Computed values

Crystal; System; Method; n(gauche) for the tail bonds [per cell]; Mean number of surface anchoring bonds [per molecule]; Distance from the adsorbed molecule's S to the surface Ga it is bonded to [Å]
bare GaN(10-10) surface; ordered monolayer of the thiol C11H22S (R-SH → RS* + H*, R = undec-10-enyl, H* on a surface anion), grafting density 3.04 molecules/nm², 1 per simulation cell; rev-vdW-DF2; 0; 1; 2.25